HSE06 run on Np2Rh2Sn (P4/mbm, No. 127) finished: net magnetic moment = 1.5 μB per atom
r2SCAN run on Sr2AlTaO6 (P4/mmm, No. 123), started as P4/mmm (form 1) finished: volume = 12 Å³ per atom
r2SCAN+D3(BJ) run on C9H7As3 (P-1, No. 2) finished: theoretical band gap = 0.8 eV
LDA run on V2PdAu (P4/mmm, No. 123) finished: bulk modulus = 232 GPa